Compound & Case & Method & Ionisation energy [eV] & experiment \\
\hline
B1 AgCl & (001) face, 16.8 Å thin film & DFT-r2SCAN & 5.76 & AgCl (Fm-3m): ionisation energy 6 eV (photoemission threshold) \\